First-principles data

intermetallic InAuNiSn [C2/m, No. 12]
functional: GGA-PBEsol
ΔH_f: -0.24 eV/atom

intermetallic Ag3Cu2 [P4/nmm, No. 129]
functional: r2SCAN meta-GGA
ΔH_f: 0.04 eV/atom

intermetallic W3Pt [Pm-3n, No. 223]
functional: GGA-PBEsol
average DOS within approximately ±0.4 eV of the Fermi level: 0.879 states/eV per atom

ordered Mg0.5Hg0.5Se [P21/m, No. 11], Ag-on-Hg substitution, 1 in 8
functional: MACE-MPA-0 (machine-learned potential)
remark: doubtful
substitutional energy: 0.27 eV

barium palladium silicide (BaPd6Si4) [P-6m2, No. 187], neutral Pd vacancy (11-fold site), 33-atom cell
functional: GGA-PBEsol
average DOS within approximately ±0.4 eV of the Fermi level: 0.425 states/eV per atom

hafnium zirconium tin sulfide (Hf2ZrSnS8) [C2/m, No. 12], two-dimensional structure, 1 layer
functional: r2SCAN+D3(BJ)-ATM+SOC
ionisation energy: 6.82 eV

Ge7C [Pmm2]
functional: PET-OMat-S (machine-learned potential)
Hill shear modulus: 49.53 GPa
Young's modulus (Voigt–Reuss–Hill average): 119.9 GPa
Hill-averaged Poisson ratio: 0.210
estimated Vickers hardness (empirical correlation): 7.478 GPa

intermetallic InBi [P4/nmm, No. 129], Lu-on-In substitution, 12.5% Lu
functional: GGA-PBEsol
cell parameter a: 4.959 Å
unit-cell edge length c: 4.692 Å
avg. dopant–NN distance (12 neighbors): 3.438 Å
relative change in volume per atom: -1.163 %

SrRbCl2Br [P4/mbm, No. 127], (100)-oriented surface, 3.8 Å film
functional: HSE06 hybrid DFT
ionisation energy: 7.05 eV

intermetallic Au2Cu [P-62m, No. 189], (10-10)-oriented surface, 13.0 Å film
functional: vdW-DF3-opt1
WF: 5.21 eV

Ga3SeS2 [Cm, No. 8], two-dimensional structure, 2 layers
functional: TM
remark: doubtful
electron affinity (EA): 3.57 eV

gold indium antimonide (Au3InSb2) [Cmcm, No. 63]
functional: PET-OMat-S (machine-learned potential)
bulk modulus: 76 GPa

intermetallic MgNi2Al [Fm-3m, No. 225], neutral C interstitial, 32-atom cell, from the pure elements
functional: r2SCAN-L
remark: doubtful: it includes the strain energy of another functional's geometry
ΔE_f: 2.17 eV

intermetallic Fe5Ir4 [I4/mmm, No. 139]
functional: vdW-DF
remark: not the ground state
calculated bandgap energy: 0.00 eV

intermetallic Mo2RhCo [P4/mmm, No. 123], W-on-Mo substitution, 1 in 16
functional: GGA-PBEsol
average DOS within approximately ±0.4 eV of the Fermi level: 0.719 states/eV per atom

hafnium tin platinum sulfide (HfSnPtS6) [P312, No. 149]
functional: rVV10
elastic tensor component C44: 5.62 GPa

Zn2Ge2P3Sb [C2, No. 5]
functional: GGA-PBEsol
remark: doubtful
mean high-frequency relative permittivity: 15.06
static refractive index n(0) averaged over directions: 3.881

Al2InPSb2 [P3m1, No. 156]
functional: DFT-LDA
remark: without LO-TO splitting
ω_max(Γ): 346 1/cm

cesium lanthanum telluride (CsLaTe2) [P63/mmc, No. 194]
functional: B3PW91
calculated width of the largest electronic gap close to E_F: 2.749 eV
calculated energy separation between the highest filled and lowest empty states: 2.749 eV

intermetallic Ru2PtNiAl4 [R-3m, No. 166], (11-20)-oriented surface, 6.3 Å film
functional: GGA-PBEsol
γ_surf: 2.08 J/m^2

intermetallic HfAu5 [C2/m, No. 12], (100)-oriented surface, 4.4 Å film
functional: BEEF-vdW
calculated bandgap energy: 0.00 eV

strontium indium phosphide (SrIn2P2) [R-3m, No. 166], (11-20)-oriented surface, 6.1 Å film
functional: HSE06 hybrid DFT
calculated bandgap energy: 0.31 eV

ruthenium palladium nickel germanide (RuPd2NiGe2) [P42/nmc, No. 137]
functional: GGA-PBEsol
remark: without LO-TO splitting
ω_max(Γ): 299 1/cm

ordered In3Se1.5S2.5 [R3m, No. 160], Pb-on-In substitution (next to 4 S), 1 in 12
functional: r2SCAN+SOC
remark: doubtful: it includes the strain energy of another functional's geometry
substitutional energy: -0.04 eV